DFT results

Task: estimate the the study of a defect in DD-RSH-CAM (with r²SCAN+rVV10's lattice and size correction) result for S vacancy in Ag2CdGeS4 [I-4].
Answer: DD-RSH-CAM donor ionization energy 1.72 eV, defect acceptor level above the VBM (DD-RSH-CAM) 2.24 eV and depth of the deepest anion vacancy level from the nearest band edge (DD-RSH-CAM) 0.88 eV

Q: What does the study of a defect in DD-RSH-CAM (with r²SCAN's lattice and size correction) give for H in an interstitial position (H_i) in TiSi5O12 [C2]?
A: The DD-RSH-CAM donor ionization energy is 4.66 eV, the defect acceptor level above the VBM (DD-RSH-CAM) is 8.23 eV and the distance of the deepest charge transition level from the closer band edge, calculated with DD-RSH-CAM is 4.66 eV.